According to DFT-LDA, orthorhombic Ca$_{2}$Rh$_{2}$Hg [Immm, orthorhombic] has a computed energy gap of 0.00 eV.